Crystal & Case & Theory & Remark & C_Q(¹⁷O) [MHz] \\
\hline
amorphous In-Ga-Zn oxide (In:Ga:Zn = 1:2:1) & O atom (bonded to 1 In, 2 Ga and 1 Zn; 2.35 Å from the defect) at an O vacancy holding two H (charge 0; as two H on metals; the missing O was bonded to 1 Ga and 3 Zn; nearest metals Zn at 1.7 Å, Zn at 1.9 Å, Zn at 1.9 Å, Ga at 2.4 Å and In at 3.5 Å) & HSE06 on r²SCAN geometries & such values missed their lab check; a learned potential made the glass; includes a lasting rearrangement of the glass & -3.24 \\
amorphous form of InGaZnO4 & O atom (bonded to 2 Ga and 2 Zn at 1.84 to 2.29 Å), quenched sample no. 6, free of defects & r²SCAN with semicore states & such values missed their lab check; a learned potential made the glass & -2.82 \\
amorphous In-Ga-Zn oxide (In:Ga:Zn = 2:1:1) & O atom (bonded to 2 In and 1 Ga; 2.79 Å from the defect) at an O vacancy holding one H (charge +1; as H on metal; the missing O was bonded to 2 In, 1 Ga and 1 Zn; nearest metals In at 2.1 Å, Zn at 2.2 Å, In at 2.2 Å, Ga at 2.5 Å and Zn at 3.0 Å) & LAK on r²SCAN geometries & such values missed their lab check; a learned potential made the glass & 3.93 \\